formula, symmetry, case, method, remark, result
NbTaW2, "P4mm, No. 99", -, MS0, -, "near-Fermi-level density of states (DOS, window half-width ≈ 0.4 eV) 0.643 states/eV per atom; mixing energy relative to NbW and TaW in the P4/nmm structure -1.160 meV/atom"
LaO4Sr, "Cm, No. 8", -, WC, -, theoretical band gap 0.00 eV
TiNb2WC2, Pm, "neutral C vacancy (next to 2 Nb, 1 Ti and 3 W), 24-atom cell", r²SCAN, -, "near-Fermi-level density of states (DOS, window half-width ≈ 0.4 eV) 0.591 states/eV per atom"
(1 0 0)-oriented CoPtZr4 surface, "I422, No. 97", 6.5 Å film, HSE06, doubtful: it includes the strain energy of another functional's geometry, surface energy 1.89 J/m²
Mo3Nb4Ru7, "P2/m, No. 10", "W_Mo center (8-fold site), 1 in 6", PBEsol, -, "near-Fermi-level density of states (DOS, window half-width ≈ 0.4 eV) 0.692 states/eV per atom"
(1 0 0)-oriented AlBP2 surface, "Pmn21, No. 31", 5.2 Å film, SCAN+rVV10, -, theoretical direct band gap 0.914 eV
Hg4Pd3Zr, "I4/mmm, No. 139", -, rSCAN, -, theoretical band gap 0.00 eV
MoSeTe3W, "Pmm2, No. 25", "neutral V_W center (next to 2 Se and 4 Te), 24-atom cell", HSE06, -, theoretical occupied-unoccupied gap 0.000 eV
IrO12Y6, "R-3, No. 148", -, r²SCAN, -, largest atomic spin magnetic moment 1.407 μB
η-N3Ta2, -, -, HSE06, doubtful: it includes the strain energy of another functional's geometry, formation enthalpy -1.12 eV/atom
Ta2MnFe, Fm-3m, "(110) surface, 6.4 Å film", r²SCAN, -, work function Φ 4.66 eV
AgLa2Pd4Si3, "P-4m2, No. 115", "Cu_Pd center (site 2 of 3), 1 in 16", AM05, -, "near-Fermi-level density of states (DOS, window half-width ≈ 0.4 eV) 0.564 states/eV per atom"
(11-20)-oriented IrKS2 surface, "P-3m1, No. 164", 11.0 Å film, r²SCAN, -, surface energy 0.91 J/m²
(11-20)-oriented Al2In3Sb5 surface, "R3m, No. 160", 4.5 Å film, PET-OMat-S (machine-learned potential), -, surface energy 0.34 J/m²
MnP-type PdSi, Pnma, "Ge substituting for Pd, 1 in 16", PBEsol, -, substitution energy 3.07 eV
Hg2S5SeZn4, "P3m1, No. 156", "neutral S_Hg center (site 1 of 2), 36-atom cell, from the pure elements", r²SCAN, -, energy of formation 1.94 eV